DFT results

## Sb2TeS2 [#12]
r2SCAN+rVV10 results
B_0: 23 GPa

## Zn3Ni4Fe [#123]
r2SCAN meta-GGA results
remark: the magnetic order is undecided
largest atom-resolved magnetic moment: 3.13 Bohr magnetons
μ_0M: 0.00 T
abs(P(E_F)): 0.00 %
energy of the lowest non-ferromagnetic order relative to the ferromagnetic state: -2 meV per magnetic atom